compound, space group, case, method, remark, result
bixbyite Y2O3, -, "Sb replacing Y (Sb_Y), Y site, CN = 6 (O), d_avg = 2.28 Å, M = 0 μB (q = 0), 1 μB (q = -1), metastable at q = 0", DD-r2SCAN, one charge is never the lowest (negative U); one vibration describes it poorly; such values missed their lab check, "mean number of phonons emitted (Huang–Rhys factor) on relaxing in charge state 0 from the charge -1 geometry 69; effective phonon energy ħΩ in charge state 0, along the 0/-1 configuration coordinate 27 meV; mean number of phonons emitted (Huang–Rhys factor) on relaxing in charge state -1 from the charge 0 geometry 76; effective phonon energy ħΩ in charge state -1, along the 0/-1 configuration coordinate 22 meV"
monoclinic ZrO2, -, "N interstitial (N_i), total magnetic moment 0 μB for q = +1 and 1 μB for q = 0, metastable configuration at q = +1", DFT-HSE06, a lower electronic state was found; one charge is never the lowest (negative U); one vibration describes it poorly; from an extrapolated curve; such values missed their lab check, mean number of phonons emitted (Huang–Rhys factor) on relaxing in charge state 0 from the charge +1 geometry 120
wurtzite ZnO, P63mc, "Sn on Zn's site next to interstitial H, net spin 0 μB at charge +3 and 1 μB at charge +2, in a metastable form at charge +3", DFT-HSE06, one charge is never the lowest (negative U); the pair isn't bound at some charges; one vibration describes it poorly; from an extrapolated curve; such values missed their lab check, mean number of phonons emitted (Huang–Rhys factor) on relaxing in charge state +2 from the charge +3 geometry 17
4H-SiC, P6_3mc, "F replacing C complexed with a C antisite on the Si site (F_C–C_Si), at the h site of Si and the k site of C, spin moment 0 μB in charge state +1 and 1 μB in charge state 0", HISS, may be a broken-symmetry spin state; one vibration describes it poorly; such values missed their lab check, "mean number of phonons emitted (Huang–Rhys factor) on relaxing in charge state +1 from the charge 0 geometry 24; effective phonon energy ħΩ in charge state +1, along the +1/0 configuration coordinate 34 meV; mean number of phonons emitted (Huang–Rhys factor) on relaxing in charge state 0 from the charge +1 geometry 23; effective phonon energy ħΩ in charge state 0, along the +1/0 configuration coordinate 34 meV"